We ran r2SCAN + a wind-force scattering model on the vacancy-mediated jump of one Re solute atom into an adjacent vacant Ir site in Ir (Fm-3m) (2.72 Å jump with fractional vector 0, 0.5, 0.5) (remark: this method missed its lab check; not relaxed in its magnetic state; its sign is often wrong in transition metals) and found that its electron-wind parameter K = ρZ_wind for I ∥ jump vector, counted negative when the wind drives the atom along the electron flow is 161 μΩ-cm.

We ran LAK + a wind-force scattering model on the vacancy-mediated jump of one Hf solute atom into an adjacent vacant Ru site in Ru (P63/mmc) (2.7 Å jump with fractional vector 1, 1, 0) (remark: the same calculation in r2SCAN missed its lab check; its sign is often wrong in transition metals) and found that its electron-wind parameter K = ρZ_wind for I ∥ jump vector, counted negative when the wind drives the atom along the electron flow is 68 μΩ-cm.